First-principles data

| Compound | System | Theory | Remark | Result |
|---|---|---|---|---|
| acetic acid adsorbed on bare rutile TiO2(110) | non-dissociative adsorption, θ = 0.87 nm⁻² | rev-vdW-DF2//r²SCAN+rVV10 | depends on the slab's thickness; at best metastable, as a reacted form is lower in r2SCAN+rVV10 | binding energy to the surface (negative if bound) -1.36 eV |
| SiCl₄ on NH₂/H-terminated GaN(101̄0), one NH₂ per top Ga and one H per top N | non-dissociative adsorption, θ = 1.01 nm⁻² | RPBE-D3//r²SCAN+rVV10 | not checked against measurements; at best metastable, as a reacted form is lower in r2SCAN+rVV10 | binding energy to the surface (negative if bound) -1.07 eV |
| Mo(CO)₆ adsorbed on hydroxylated rutile SnO₂(110), with 4.7 terminal OH and 4.7 bridging OH per nm² | non-dissociative adsorption, θ = 0.78 nm⁻² | RPBE-D3//r²SCAN+rVV10 | not checked against measurements; depends on the slab's thickness | binding energy to the surface (negative if bound) -0.39 eV |
| acetic acid adsorbed on Si(111), with one H on each top Si atom | non-dissociative adsorption, θ = 0.87 nm⁻² | RPA+rSE@PBEsol//r²SCAN+rVV10 | not checked against measurements; at best metastable, as a reacted form is lower in r2SCAN+rVV10 | binding energy to the surface (negative if bound) -0.23 eV |
| acetylacetone (enol) adsorbed on hydroxylated monoclinic HfO2(-111), with 2.3 terminal OH, 2.3 bridging OH and 2.3 H2O per nm² | non-dissociative adsorption, θ = 0.76 nm⁻² | RPBE-D3//r²SCAN+rVV10 | not checked against measurements; at best metastable, as a reacted form is lower in r2SCAN+rVV10 | binding energy to the surface (negative if bound) -0.90 eV |
| SiH3(NMe2) adsorbed on θ-TaN(0001), with a full layer of NH in the places of the next N | non-dissociative adsorption, θ = 1.12 nm⁻² | vdW-DF2 | not checked against measurements; an idealized termination | binding energy to the surface (negative if bound) -0.47 eV |
| MeCpH adsorbed on α-cristobalite SiO2(101) with 4.9 single silanols per nm² | non-dissociative adsorption, θ = 0.61 nm⁻² | ωB97M-V//r²SCAN+rVV10 | the same calculation in r2SCAN+rVV10 missed its lab check | binding energy to the surface (negative if bound) -0.65 eV |
| AlMe3 adsorbed on InP(100)-(2×2), ending in P dimers with one H each | non-dissociative adsorption, θ = 0.72 nm⁻² | ωB97M-V//r²SCAN+rVV10 | not checked against measurements; counts from the monomer, though the vapour can be largely dimers; at best metastable, as a reacted form is lower in r2SCAN+rVV10 | binding energy to the surface (negative if bound) -1.13 eV |
| HCl on clean amorphous Al₂O₃ | non-dissociative adsorption, θ = 0.90 nm⁻² | r²SCAN+rVV10 | not checked against measurements; one small patch, and a learned potential made the glass; at best metastable, as a reacted form is lower in r2SCAN+rVV10 | binding energy to the surface (negative if bound) -0.60 eV |
| SiH₂Cl₂ adsorbate on a clean In₀.₅Ga₀.₅As(110) substrate | non-dissociative adsorption, θ = 0.69 nm⁻² | rev-vdW-DF2//r²SCAN+rVV10 | the same calculation in r2SCAN+rVV10 missed its lab check; the alloy is an ordered stand-in; at best metastable, as a reacted form is lower in r2SCAN+rVV10 | binding energy to the surface (negative if bound) -0.47 eV |
| W(CO)₆ adsorbed on freestanding monolayer h-BN | non-dissociative adsorption, θ = 0.74 nm⁻² | r²SCAN+rVV10 | not checked against measurements | binding energy to the surface (negative if bound) -0.39 eV |
| AlH₃ adsorbed on Al-terminated theta-CuAl₂(001) | - | RPBE//rev-vdW-DF2 | the same calculation in rev-vdW-DF2 missed its lab check | ΔE_ads (negative for stable adsorption) -1.58 eV; E_f relative to Al(s) and H₂(g) -0.28 eV |
| H₂O₂ adsorbed on Rh(111) with a precoverage of 6.0 CH₃C nm⁻² | A = 1.01 nm² | r²SCAN+rVV10//rev-vdW-DF2 | the same calculation in rev-vdW-DF2 missed its lab check on clean surfaces; the slab's lower magnetic state isn't used | ΔE_ads (negative for stable adsorption) -0.85 eV |
| N2 adsorbed on Ru(0001) precovered with 7.9 CO per nm² | 1.02 nm² cell | RPBE//rev-vdW-DF2 | the same calculation in rev-vdW-DF2 missed its lab check on clean surfaces | ΔE_ads (negative for stable adsorption) 0.63 eV; ΔE_ads relative to the clean surface (positive = weaker adsorption) 0.94 eV |
| adsorbed cyclo[CH₂CH₂CH₂CH₂CH₂] species on (011)-oriented, silicon-terminated RhSi (isostructural with MnP, axes chosen so that b < a < c) | - | rev-vdW-DF2 | this method missed its lab check | ΔE_ads (negative for stable adsorption) -0.50 eV; formation energy relative to CH₄(g) and H₂(g) 2.96 eV |
| NEt3 adsorbed on bare TiN(100) | non-dissociative adsorption, θ = 0.86 nm⁻² | rev-vdW-DF2 | the same calculation in r2SCAN+rVV10 missed its lab check | binding energy to the surface (negative if bound) -0.94 eV |